Q: What does HSE06 hybrid DFT give for BaPb2I6 (space group P-62m, hexagonal)?
A: The calculated least direct gap is 2.42 eV.

Task: estimate the r2SCAN meta-GGA result for La3YI2O12Cl2 (space group P21212).
Answer: calculated least direct gap 3.50 eV

Q: What does r2SCAN meta-GGA give for Li2BAsO4 (space group Cc, monoclinic)?
A: The calculated least direct gap is 4.92 eV.

Task: estimate the HSE06 hybrid DFT result for ordered PtSe0.5S0.5 (space group P-4m2, tetragonal).
Answer: calculated least direct gap 1.47 eV

Task: estimate the HSE06 hybrid DFT result for PdSeIBr (space group P-1, triclinic).
Answer: calculated least direct gap 1.53 eV

Task: estimate the HSE06 hybrid DFT result for NbAs7O13 (space group R3m, rhombohedral).
Answer: calculated least direct gap 5.26 eV

Q: What does HSE06 hybrid DFT give for KTlAl2Te4 (space group I-4, tetragonal)?
A: The calculated least direct gap is 2.90 eV and the calculated band gap with spin-orbit coupling is 2.31 eV.

Task: estimate the HSE06 hybrid DFT result for ZnGaSiAs3 (space group Cm, monoclinic).
Answer: calculated least direct gap 1.12 eV